monoclinic K2CaI3Br (Cm) by SevenNet-l3i5+D3(BJ) (machine-learned potential) → bulk modulus 16 GPa
tetragonal ordered AlAs0.8Sb0.2 (I-4m2) by PET-OMat-S+D3(BJ) (machine-learned potential) → bulk modulus 69 GPa